DFT results

r2SCAN+D3(BJ) gives Bi2OS2 in Ibam, No. 72 (under +3% shear between [100] and [001]) an energy relative to the unstrained structure of 0.858 meV per atom and a shear component of the stress tensor of 0.547 GPa. PBEsol predicts that K2SrSiO4 in I-42m, No. 121 has a calculated bandgap energy of 3.19 eV. PBEsol predicts that Nb2Se3Te in P-6m2 has an electronic DOS in a window of about ±0.4 eV centered on the Fermi energy of 0.803 states/eV per atom. LDA predicts that Ag2PbSeTe2 in Cmc2_1, No. 36 has an electronic DOS in a window of about ±0.4 eV centered on the Fermi energy of 0.571 states/eV per atom. PET-OMat-S (machine-learned potential) predicts that BaCa2Zn2 in Cmmm (remark: without LO-TO splitting) has an ω_max(Γ) of 160 cm⁻¹. LDA predicts that FeCo2Ga in Fm-3m, No. 225 has an electronic DOS in a window of about ±0.2 eV centered on the Fermi energy of 0.329 states/eV per atom, an average Fermi velocity of 5.436 10⁵ m/s, a spin polarization near E_F of 32.43 % and a largest on-site spin moment of 2.874 Bohr magnetons. PBEsol predicts that NaScTi2O6 in R3, No. 146 (remark: doubtful) has a reciprocal of the direction-averaged inverse hole effective mass of 2.439 mₑ. r²SCAN gives TaGa2Al3 in P-4m2, No. 115 (using the HfGa2Al3 cell parameters) (remark: without LO-TO splitting) an ω_max(Γ) of 319 cm⁻¹. SevenNet-0 (machine-learned potential) gives NbCrMo in Imma a bulk modulus B_0 of 192 GPa. PBEsol+DMFT gives MnCrB2 in Amm2, No. 38 a highest long-lived on-site d-electron moment in the paramagnetic (PM) phase of 1.372 Bohr magnetons and a largest instantaneous d-electron local moment of 2.278 Bohr magnetons. TPSS gives V2MoN3 in R32, No. 155 (using the Ta2MoN3 cell parameters) a calculated bandgap energy of 0.00 eV. PBEsol predicts that Zr5MoC2N4 in P-6m2, No. 187 has a bulk modulus B_0 of 257 GPa. HSE06+D3(BJ) predicts that ordered In0.25Ga0.75Te0.5Se0.5 in R3m, No. 160 (biaxial ε_∥ = +1%, (0001) plane) has a calculated bandgap energy of 0.64 eV. r²SCAN gives Ba2Cd2Au4ZnCu in C222, No. 21 a wavenumber of the lowest-lying optical phonon at the Brillouin zone centre (negative if imaginary) of 14.58 cm⁻¹. HSE06 gives ordered Mg0.4Hg0.2Zn0.4Te in R3m, No. 160 a calculated bandgap energy of 1.43 eV. r2SCAN+SOC predicts that Nb5Mo3 in P4/mmm, No. 123 (P = 1.5 GPa) has an electronic DOS in a window of about ±0.2 eV centered on the Fermi energy of 0.751 states/eV per atom. PBEsol gives GdOH in P4/nmm, No. 129 a formation energy from the elements of -2.30 eV atom⁻¹. PBEsol gives Al2AsBi in R3m (remark: doubtful) a lattice thermal conductivity κ_L along c at room temperature of 5.014 W/m·K. TPSS gives Sn3PbSi2 in Imm2, No. 44 (biaxial ε_∥ = +3.6%, (100) plane) a calculated bandgap energy of 0.00 eV. PBEsol gives AgPS in Pnma (+2.4% biaxial strain in the (001) plane) an atomic volume of 20.5 Å³ per atom. rSCAN predicts that SrMo2O4 in I41/amd has a net magnetization of 0.00 μB per atom. PBEsol gives ordered Cd2Se0.5S0.5Po in I-4, No. 82 a G_VRH of 13.08 GPa, an E_Hill of 35.76 GPa, a maximum zone-centre phonon frequency ω_max of the modelled cell of 255.5 cm⁻¹, an energy of mixing ΔE_mix (reference states: Cd2SPo and Cd2SePo, both in space group I-42d) of 0.516 meV per atom, a Poisson's ratio (Voigt–Reuss–Hill average) of 0.367 and an aggregate compressional wave velocity V_P of 3.103 km/s. r²SCAN gives Cu4Si in I4/m, No. 87 (remark: without LO-TO splitting) an ω_max(Γ) of 277 cm⁻¹. PET-OMAD-S (machine-learned potential) predicts that Al3NPAs in P3m1, No. 156 (under uniaxial strain of +1% in the [1-100] direction) has an atomic volume of 17.6 Å³ per atom. r²SCAN predicts that ordered Zn0.5Hg0.5Se0.5Te0.5 in P3m1, No. 156 has a wavenumber of the lowest-lying optical phonon at the Brillouin zone centre (negative if imaginary) of 20.67 cm⁻¹. PBEsol predicts that ordered YMn2Sn0.5Si1.5 in Amm2, No. 38 (remark: without LO-TO splitting) has an ω_max(Γ) of 416 cm⁻¹. HSE06 predicts that Cd3SnS2Se2 in Cmmm, No. 65 (remark: without LO-TO splitting) has an ω_max(Γ) of 218 cm⁻¹. r²SCAN gives ordered BaGa2Te1.5Se2.5 in Pm, No. 6 a formation energy from the elements of -1.15 eV atom⁻¹. PBEsol gives BiCuO2 in P6_3/mmc, No. 194 an optical absorption threshold at 10 per micron of 2.039 eV, a reflectance (589 nm) of 29.82 %, a n at 589 nm of 3.291, an imaginary refractive index (589 nm) of 0.587, a n at 193 nm of 1.385 and an imaginary refractive index (193 nm) of 1.593. HISS predicts that V2CO in I4_1/amd, No. 141 has an atomic volume of 9.0 Å³ per atom. EAM (force field) predicts that ordered Zr0.75Ti0.25AuAl in C2/m, No. 12 (remark: doubtful: it relaxed to a cell whose proportions differ from the given one's by over 8%) has an atomic volume of 19.4 Å³ per atom. r²SCAN predicts that SrCu3S3O in Pm, No. 6 (remark: doubtful: the cell and its end members may not have kept one structure) has an energy of mixing ΔE_mix (reference states: SrCu3O4 and SrCu3S4, both in space group Cmmm) of 65.01 meV per atom.